Simulation summary

(010)-oriented HfSi2Ti surface (space group P21/m, #11), 5.5 Å film | PBE (remark: doubtful: it includes the strain energy of another functional's geometry) | γ_surf 1.85 J m-2